Compound & Space group & Case & Theory & Remark & Result \\
\hline
Rb$_4$IrO$_4$ & C2/m & neutral missing oxygen atom ($\mathrm{v_{O}}$), calculated in a cell of 36 atoms & DFT-LDA & - & total spin magnetic moment of the cell 8 Bohr magnetons; maximum site-projected spin moment 1.451 Bohr magnetons \\
Mg$_2$TeO$_5$ & C2/c & neutral missing tellurium atom ($\mathrm{v_{Te}}$), calculated in a cell of 48 atoms & r2SCAN meta-GGA & doubtful & calculated maximum gap around the Fermi energy 1.194 eV \\
KNa2Ag3P2 & R-3m & neutral Na vacancy, 32-atom cell, from the pure elements & HSE06 hybrid DFT & doubtful: it includes the strain energy of another functional's geometry & E$_f$ 2.04 eV \\
Sc$_2$SbTe & R$\bar{3}$m & zirconium substituting for scandium ($\mathrm{Zr_{Sc}}$), sublattice concentration 1/14 & r2SCAN+SOC & - & DOS within ~0.4 eV of E$_F$ 0.534 states/eV per atom \\